DFT results

| Compound | System | Functional | Shortest Zn–S bond length, q = -3 [Å] | Zinc displacement from the lattice site in the -3 charge state [Å] |
|---|---|---|---|---|
| rhombohedral MoS2 | zinc on the molybdenum site | DFT-HSE06 | 2.45 | 0.02 |